AlCr6Rh3O24 [R3] was studied in r2SCAN+U with independent particles and r2SCAN+U's gap, at long wavelengths, where its long-wave birefringence by independent particles equals 0.022 and its long-wave refractive index by independent particles equals 2.84.